DFT results

amorphous InGaZnO4 of low density (5.24 g/cm³), O atom (bonded to 1 In and 2 Ga at 1.86 to 2.12 Å), defect-free, quenched sample 5 | HSE06 on r2SCAN geometries (remark: such values missed their lab check; a learned potential made the glass) | ¹⁷O quadrupolar coupling constant C_Q 5.68 MHz